Calculated properties

Q: What does LC-ωPBE-D3(BJ)/SMD//B3LYP-D4 give for the aqueous reaction H2O + Ti(OH)3(OTiF2(OH)) → TiF2(OH)2 + Ti(OH)4 (undissociated molecules at 1 mol/L in pure water, no explicit solvent) (remark: checked against only a few measurements)?
A: The Δ_rG(25 °C) is 11.8 kJ mol⁻¹.

Task: estimate the r²SCAN-D4/SMD//B3LYP-D4 result for the aqueous reaction H2O + C6H10O3Si2 (SMILES O[Si](O)(O[SiH3])c1ccccc1) → SiH3(OH) + C6H8O3Si (SMILES O[Si](O)(O)c1ccccc1) (undissociated molecules at 1 mol/L in pure water, no explicit solvent) (remark: checked against only a few measurements).
Answer: Δ_rG(25 °C) 4.7 kJ mol⁻¹

Task: estimate the DLPNO-CCSD(T)/CBS//B3LYP-D4 plus ωB97M-V/SMD solvation result for the solution-phase reaction Si(OH)3(SiH2CH3) + H2O2 → Si(OH)3(OSiH2CH3) + H2O (solvent: water) (1 M in pure H2O, no dissociation, no explicit solvent waters) (remark: checked against only a few measurements).
Answer: Δ_rG(25 °C) -569.9 kJ mol⁻¹

Q: What does DLPNO-CCSD(T)/CBS//B3LYP-D4 plus ωB97M-V/SMD solvation give for the aqueous reaction CH3C(O)OOH + Si(OH)2(CH3)(OSiH3) → CH3COOH + Si(OH)2(OCH3)(OSiH3) (undissociated molecules at 1 mol/L in pure water, no explicit solvent) (remark: checked against only a few measurements)?
A: The Δ_rG(25 °C) is -337.2 kJ mol⁻¹.

Q: What does PBE0-D3(BJ)/SMD//B3LYP-D4 give for H3PO4(aq) + Si(OH)2(CF3)(OSiH3)(aq) → Si(OH)2(CF3)(OP(O)(OH)2)(aq) + SiH3(OH)(aq) (1 M in pure H2O, no dissociation, no explicit solvent waters) (remark: checked against only a few measurements)?
A: The Δ_rG(25 °C) is 19.1 kJ mol⁻¹.

Q: What does DLPNO-CCSD(T)/CBS//B3LYP-D4 plus ωB97M-V/SMD solvation give for the solution-phase reaction H2O2 + Ge(OH)3(NHGeF3) → GeF3(OOH) + Ge(OH)3(NH2) (solvent: water) (1 M in pure H2O, no dissociation, no explicit solvent waters) (remark: checked against only a few measurements)?
A: The Δ_rG(25 °C) is 29.0 kJ mol⁻¹.

Task: estimate the ωB97M-V/C-PCM//B3LYP-D4 result for the solution-phase reaction H2O + Si(OH)3(OGeF3) → Si(OH)4 + GeF3(OH) (solvent: water) (1 M in pure H2O, no dissociation, no explicit solvent waters) (remark: checked against only a few measurements).
Answer: Δ_rG(25 °C) -5.4 kJ mol⁻¹

Task: estimate the ωB97M-V/SMD//B3LYP-D4 result for the aqueous reaction H7FO6Si5 (SMILES F[Si]12O[SiH2]O[SiH](O[SiH2]O1)O[SiH2]O2) + H3PO4 → H10FO10PSi5 (SMILES O=P(O)(O)O[Si]1(F)O[SiH2]O[SiH](O[SiH2]O)O[SiH2]O1) (1 M in pure H2O, no dissociation, no explicit solvent waters) (remark: checked against only a few measurements).
Answer: Δ_rG(25 °C) 16.5 kJ mol⁻¹ and reaction energy (electronic, no ZPE or thermal corrections) -38.3 kJ mol⁻¹